Simulation summary

A Cr$_{i}$ center in NbB$_2$ (P6/mmm) was studied in PBEsol on r2SCAN geometries (remark: not checked against measurements; it pushes an atom of B off its site), where its solution energy (against bulk Cr) equals 7.15 eV.
Within r2SCAN, Nb on Hf's site in HfC (Fm-3m) (remark: not checked against measurements) is found to have a solution energy (against bulk Nb and bulk Hf) of 0.63 eV.
Within r2SCAN, the bound C–vacancy pair, with the vacancy on the Ti site, in CoTi (Pm$\bar{3}$m) (C next to 2 Co and 4 Ti, one Co atom moved from its own site to a site of Ti, including the vacancy's formation, C taken from diamond, removed Ti referred to the pure element) (remark: not checked against measurements; run without spin, though r2SCAN and PBEsol would make the crystal ferromagnetic; the whole cell distorts, so it may depend much on the cell's size; the whole cell distorts around the lone vacancy, so it may depend much on the cell's size; a site further from the vacancy may bind it more) is found to have a solution energy (without zero-point energy) of 0.00 eV.
A Mg$_{Si}$ center in Ti$_5$Si$_3$ (P6$_3$/mcm) (chemical-potential range limited by precipitation of the pure elements or by vacancies forming spontaneously, without other compounds as competing phases) was studied in RPBE on r2SCAN geometries (remark: not checked against measurements), where its solution energy (Ti-rich, Mg from bulk Mg) equals 1.39 eV and its solution energy (Si-rich, Mg from bulk Mg) equals 3.40 eV.
An O$_{i}$ center in NbC (Fm$\bar{3}$m) (ground-state site, O source gas: O$_2$) was studied in r2SCAN+rVV10 on rescaled r2SCAN geometries (remark: not checked against measurements; the defect's cell may have distorted, which slightly raises its energy), where its solution energy (without zero-point energy) equals 1.28 eV and its solution energy (with zero-point energy from r2SCAN) equals 1.29 eV.
One triplet O2 molecule in amorphous Ga2O3 (at one cell's lowest site, centred 2.59 Å from the nearest atom of the undisturbed glass, closest contact O to O 2.58 Å) was studied in r2SCAN+rVV10 (remark: not checked against measurements; a learned potential made the glass; the search can miss sites where the gas takes an electron or reacts), where its solution energy (from the free gas, negative if bound) equals -0.06 eV and its zero-point correction to the solution energy equals 0.04 eV.
An Os$_{Al}$ center in NbAl$_3$ (I4/mmm) (most favorable crystallographically distinct site, rich conditions limited only by the pure elements or spontaneous vacancies, no other intermetallics or compounds included) was studied in optB86b-vdW on r2SCAN geometries (remark: not checked against measurements), where its solution energy (Nb-rich, Os from bulk Os) equals 1.01 eV and its solution energy (Al-rich, Os from bulk Os) equals 1.57 eV.
A Fe$_{Ti}$ center in Ti$_3$SiC$_2$ (P6$_3$/mmc) (most favorable crystallographically distinct site) was studied in RPBE on r2SCAN geometries (remark: not checked against measurements), where its solution energy (against bulk Fe and bulk Ti) equals 2.32 eV.
Rh on Pt's site in PtAl2 (Fm-3m) was studied in PBEsol on r2SCAN geometries (remark: not checked against measurements), where its solution energy (against bulk Rh and bulk Pt) equals 0.73 eV.
A Re$_{Co}$ center in CoSi$_2$ (Fm$\bar{3}$m) was studied in r2SCAN (remark: not checked against measurements), where its solution energy (against bulk Re and bulk Co) equals 2.22 eV.
Within PBEsol on r2SCAN geometries, a Ca$_{Mo}$ center in Mo$_3$Al (Pm$\bar{3}$n) (remark: not checked against measurements) is found to have a solution energy (against bulk Ca and bulk Mo) of 3.23 eV.
Within PBEsol on r2SCAN geometries, a Ca$_{Mo}$ center in MoP (P$\bar{6}$m2) (chemical-potential range limited by precipitation of the pure elements or by vacancies forming spontaneously, without other compounds as competing phases) (remark: not checked against measurements) is found to have a solution energy (Mo-rich, Ca from bulk Ca) of 1.68 eV and a solution energy (P-rich, Ca from bulk Ca) of 0.15 eV.